Simulation summary

Crystal & System & Theory & Remark & Result \\
\hline
In on the P site near the interface of Al2O3 on In-terminated InP(001) & 1.1 Å into the InP from interface 2, the lower cation-terminated (001) face of InP against Al2O3, at a site bonded to 4 In & HSE06 & one site in one model; a metastable level; includes a wider rearrangement of the stack; this method missed its lab check; includes rebonding & vertical level above valence band of InP (charge +4 to +3) 1.06 eV; relaxation energy after the vertical transition (charge +4 to +3) 0.94 eV; mass-weighted displacement ΔQ between the charge states (+4/+3) 15.1 amu^½ Å \\
interstitial H near the HfO2/In-terminated InP(001) interface & 6.2 Å into the InP from interface 2, the lower cation-terminated (001) face of InP against HfO2, bonded to 1 P at charge +1, bonded to 1 In at charge -1 & HSE06 & one site in one model; a metastable level; its depth differs with its charge; this method missed its lab check; includes rebonding & vertical level above valence band of InP (charge 0 to -1) 1.89 eV; relaxation energy after the vertical transition (charge 0 to -1) 0.95 eV; vertical level above valence band of InP (charge -1 to 0) 0.00 eV; relaxation energy after the vertical transition (charge -1 to 0) 0.94 eV; mass-weighted displacement ΔQ between the charge states (0/-1) 7.6 amu^½ Å \\